DFT results

When the reaction CH2ICH* → CH2CH* + I* on W(110) is calculated with harmonic transition-state theory on rev-vdW-DF2 (remark: this method missed its lab check on barriers; the saddle is mainly another motion than the bond's breaking), the log10 kf(200 °C) in s⁻¹ is 12.1, the log10 kf(300 °C) in s⁻¹ is 12.1, the log10 kf(400 °C) in s⁻¹ is 12.1 and the log10 of the reverse rate coefficient in s⁻¹ per surface site at 300 °C, for unit coverages of the reacting species is -9.5.
When the reaction Mo(CH2CHCH2)Cp(CO)2* → Mo(CH2CHCH)Cp(CO)2* + H* on Mo(110) precovered with 9.1 NH per nm² (1.75 nm² cell) is calculated with harmonic transition-state theory on r2SCAN+rVV10//rev-vdW-DF2 (remark: the same calculation in rev-vdW-DF2 missed its lab check on clean surfaces' barriers; the layer has a lower arrangement that the search missed; the layer rearranges into a higher form than its reference, and a lower one may exist; may be too fast, as any rise to the separated fragments isn't counted), the log10 kf(200 °C) in s⁻¹ is 3.1, the log10 kf(300 °C) in s⁻¹ is 4.8, the log10 kf(400 °C) in s⁻¹ is 6.0 and the log₁₀ of the reaction probability per gas-surface collision at 300 °C, without blocking by the layer is 0.0.
When the Hf_Ga–Mg_Ga center in beta-Ga₂O₃ (most stable geometry for each charge state) is calculated with HSEsol (remark: not checked against measurements), the algebraically smallest eigenvalue of Pij, the elastic dipole tensor, in the 0 charge state (positive if the crystal expands) is 11.4 eV, the P2 (q = 0), elastic dipole tensor eigenvalue with P1 ≤ P2 ≤ P3 (positive for expansion) is 12.9 eV and the largest principal value of the elastic dipole tensor in charge state 0 (positive for lattice expansion) is 13.1 eV.
When a freestanding 2.98 nm thick membrane with (001) surface orientation, made of orthorhombic TiSi₂ (space group Fddd, no. 70) (short axis a, long axis c, 14 layers of atoms, ordered F adsorption on the top surface only, areal density 5.1 at./nm², temperature 300 K, transport direction [100]) is calculated with PBEsol on rescaled r2SCAN geometries (remark: not checked against measurements), the ballistic conductance divided by width (Gb/W) is 20.4 G₀/nm, the area-normalized ballistic conductance is 0.533 ×10¹⁵ S/m², the conductance per unit cross section relative to bulk in the ballistic limit is 0.793, the ratio of electrical conductivity to that of the bulk for a common constant relaxation time is 0.630 and the ballistic conductance relative to the clean film along the same crystal direction is 0.976.
We ran harmonic transition-state theory on r2SCAN+rVV10//rev-vdW-DF2 on the reaction Rh(EtCp)(chd)* + H* → Rh(chd)* + EtCpH* on Rh(211) precovered with 11.2 H per nm² (1.78 nm² cell, EtCpH: 1-ethylcyclopentadiene, chd: 1,3-cyclohexadiene) (remark: the same calculation in rev-vdW-DF2 missed its lab check on clean surfaces' barriers; an earlier saddle may be higher; the slab's lower magnetic state isn't used; may be too fast, as any rise to the separated fragments isn't counted) and found that its log10 of the forward rate constant in s⁻¹ at 200 °C, per site at unit coverages is 5.7, its log10 of the forward rate constant in s⁻¹ at 300 °C, per site at unit coverages is 7.2 and its log10 of the forward rate constant in s⁻¹ at 400 °C, per site at unit coverages is 8.3.
When antipolar orthorhombic (Pbca) HfO₂ doped with 6.25 cat.% Sn (coherent with the (001) plane of the polar phase at +2% biaxial strain, in its own most stable orientation, one SQS supercell (Hf₃₀Sn₂O₆₄)) is calculated with r2SCAN+rVV10, the Q_Bader(Sn), mean is 2.58 e, the Q_Bader(Hf), mean is 2.73 e and the Q_Bader(O), mean is -1.36 e.
We ran HSE06 on the nitrogen-vacancy–hydrogen complex near the interface of HfO₂-capped GaN(0001) (at a depth of 1.5 Å in GaN, measured from interface 1 between its Ga face (0001) and HfO₂) (remark: one site in one model; the defect moves or rebonds away from this site; includes a wider rearrangement of the stack; its depth differs with its charge; not checked against measurements) and found that its hydrogen binding energy (> 0 if bound) relative to the interstitial 5.1 Å within GaN, EF at the CBM of GaN is 0.58 eV.
When a single cobalt adatom on Cu(100) whose surface layer is a quarter Ag is calculated with transition-state theory on PBEsol with r2SCAN+rVV10's prefactor (remark: not checked against measurements; the added element's arrangement is assumed), the hopping rate per path in the easiest direction at 25 °C is 0.58 s⁻¹, the hopping rate per path in the easiest direction at 100 °C is 260 s⁻¹, the hopping rate per path in the easiest direction at 250 °C is 280000 s⁻¹ and the hopping rate per path in the easiest direction at 400 °C is 1.4e+07 s⁻¹.
We ran PBE0-D3(BJ)//ωB97X-D3(BJ) on the reaction of SiH₂Cl₂ with CH₃CH₂OH to form SiH₂ClOCH₂CH₃ and HCl in the gas phase (remark: the same calculation in ωB97M-V missed its lab check on activation energies; part of the path wasn't followed, so the barrier may be higher) and found that its Δ‡H at 298 K (singlet PES, referenced to separated reactants) is 24.7 kJ mol⁻¹.
When an In atom (bonded to 6 O at 2.17 to 2.26 Å) in amorphous oxide with a metal composition of In:Ga:Zn = 4:1:1 (melt-quench model no. 5, without defects) is calculated with LAK on r2SCAN geometries (remark: such values missed their lab check, which had only other elements; a learned potential made the glass), the nuclear quadrupole interaction constant C_Q(¹¹⁵In) is 76 MHz.
We ran PW6B95-D3(BJ)//ωB97X-D3(BJ) on the prereaction complex for gas-phase formation of Ta(CH₃O)₃(OH)₂ and CH₃OH from Ta(CH₃O)₄(OH) and H₂O by protonolysis (singlet spin state) (remark: not checked against measurements) and found that its enthalpy relative to the separated reactants at 298 K is -39.2 kJ mol⁻¹.
We ran PBEsol on r2SCAN geometries on the Ge_Mo defect in orthorhombic Mo₂C (space group Pbcn, no. 60) (remark: not checked against measurements) and found that its solution energy of Ge relative to bulk Ge and bulk Mo is 2.75 eV.
When the band of the antisymmetric Si-C stretch of CH3 bonded to Si (one mode per cell) at the reacting site after the step O-H* + O-SiMe2(NMe2)* → (O)2SiMe2* + HNMe2 (earlier: SiMe2(NMe2)2 binds at O-H and loses NMe2 as HNMe2) on hydroxylated α-Al2O3(0001), with 15.3 bridging OH per nm² (1.4 nm² cell) is calculated with r2SCAN+rVV10 (remark: not checked against measurements; the product may have lower forms), the per-cell infrared absorption intensity for light polarized normal to the surface is 0.0 km/mol.
When rock-salt ZnO co-doped with 25 at.% Na and 25 at.% Sc (cation basis) (fully relaxed, single Zn₂₄Na₁₂Sc₁₂O₄₈ SQS) is calculated with PBEsol (remark: not checked against measurements), the lattice parameter a is 4.387 Å.
When O_P substitutional defect at a 30° Shockley partial with Ga core in cubic GaP (space group F-43m, no. 216) (Burgers vector 1/6⟨112⟩, line along ⟨110⟩, glide plane (111), core structure: glide set, with its core atoms paired along the line, one defect per 15.4 Å of line) is calculated with HSE06 on r2SCAN geometries (remark: the same calculation in r2SCAN missed its lab check in Si; includes the potential of a charged line, which depends on the cell), the binding energy to the dislocation in charge state +1 (positive = attractive) is 0.88 eV and the binding energy to the dislocation in charge state -1 (positive = attractive) is 0.80 eV.
When a vacancy of Al next to a vacancy of As in zinc-blende AlAs (space group F-43m) (charge 0, atom: Al with 3 As at 2.39 to 2.41 Å, 3.0 Å from the defect) is calculated with r2SCAN ΔSCF (remark: such values missed their lab check, which had only other elements; one k-point can split like atoms by about 0.3 eV), the initial-state term of ΔEB(Al 2p) (defective minus perfect crystal) is 0.76 eV.
We ran r2SCAN on Cr on Sn's site in rutile SnO2 (space group P42/mnm) (net spin 2 μB at charge 0 and 3 μB at charge -1) (remark: such values missed their lab check) and found that its structural relaxation energy of the q = 0 state from the atomic positions of the q = -1 state is 0.72 eV, its Huang-Rhys parameter for charge state 0, from the relaxed geometry of charge state -1 is 11, its ħω_eff, charge state q = 0, along the 0/-1 configuration coordinate is 62 meV, its structural relaxation energy of the q = -1 state from the atomic positions of the q = 0 state is 0.75 eV, its Huang-Rhys parameter for charge state -1, from the relaxed geometry of charge state 0 is 11 and its ħω_eff, charge state q = -1, along the 0/-1 configuration coordinate is 63 meV.
When Al(111) with 25% of its top-layer atoms replaced by Ir is calculated with r2SCAN+rVV10 (remark: the added element's arrangement is assumed), the εd (surface-layer Ir, EF = 0) is -2.19 eV.
When the gas-phase ligand exchange Mo((CH3)3CN)2Cl2 + Si2H6 → MoH((CH3)3CN)2Cl + SiH3SiH2Cl is calculated with ωB97M-V//ωB97X-D3(BJ), the Eckart-barrier tunneling enhancement factor at the highest saddle point at 100 °C is 1, the Eckart-barrier tunneling enhancement factor at the highest saddle point at 200 °C is 1, the Eckart-barrier tunneling enhancement factor at the highest saddle point at 300 °C is 1 and the Eckart-barrier tunneling enhancement factor at the highest saddle point at 400 °C is 1.
When an O atom (in CH3O; bonded to C, and to Ti of the surface) of the adsorbed product of the step MeOH → OMe* + H* (MeOH dissociates at a bond to H) on clean TiN(100) (at a coverage of 0.86/nm²) is calculated with PBEsol ΔSCF on r2SCAN+rVV10 geometries (remark: not checked against measurements; the program warned about the relaxation's electronic state; the product may have lower forms), the core-level O 1s binding-energy shift (relative to O bonded to H and C in gaseous MeOH, after adding the adsorbate-free surface's work function) is -5.05 eV.
When O absorbed interstitially just beneath the CoSi₂(110) surface with Co/Si termination (O adlayer at 9.9 at./nm² (8 at./cell), most weakly held atom buried at its energetically preferred site 2.15–4.3 Å down, rest of the layer still on the surface) is calculated with BEEF-vdW on rescaled rev-vdW-DF2 geometries (remark: the same calculation in rev-vdW-DF2 missed its lab check on pure metals), the energy difference ΔE with respect to O at the surface adsorption site is 2.55 eV.
When hydrolytic cleavage of the Si-O linkage of Si(CH₂SiH₃)(OH)₂-OSiH₃ by water, assisted by H₃PO₄(aq) (cluster model, low-k film or silane monolayer) (explicit solvation by 3 further H2O, 1 mol dm⁻³ etchant, by an associative mechanism) is calculated with PBE0-D3(BJ)/SMD//B3LYP-D4 (remark: this method missed its lab check; in ωB97M-V/SMD it lies below a neighboring minimum, so is no barrier from that side), the Gibbs energy change at 25 °C on going from the separated reactants to transition state 1 (Si-O formation accompanied by 3 H transfers) is 92.5 kJ mol⁻¹ and the G(TS2) − G(separated reactants) for Si–O bond breaking with H transfer at 25 °C is 84.9 kJ mol⁻¹.
When the reaction P=O + H2 → P(H)-OH of one molecule with one P=O bond in borophosphosilicate glass with three B and two P to 14 Si (modelled as Si28B6P4O75) (at one 1.46 Å bond picked for a low transition state, with the attacked P bonded to O at 1.46, O at 1.55, O at 1.57 and O at 1.57 Å, and the double bond's O to 1 P, with the molecule beside it, before it reacts) is calculated with r2SCAN+rVV10 (remark: the glass is a bond-switching model), the Bader atomic charge Q of the attacked phosphorus centre is 3.77 e, the Bader charge of the double-bond O is -1.49 e, the partial charge (Bader) on the attacking H of the molecule is -0.01 e and the Bader charge on the transferred H atom is 0.02 e.
When Ga solute substituting for Ta at the screw dislocation with Burgers vector 1/2⟨111⟩ in cubic Ta (space group Im-3m, no. 229) (b = 1/2⟨111⟩, ξ ∥ ⟨111⟩, defect repeated periodically every 8.5 Å along the line) is calculated with PBEsol (remark: the same calculation in r2SCAN missed its lab check), the binding energy to the dislocation (positive = attractive) is 0.32 eV.